First-principles data

Calculations on ThIr2Si2 (thorium iridium silicide) (P4/nmm) with r²SCAN yield a shear modulus of 92 GPa and a modulus of elasticity of 240 GPa.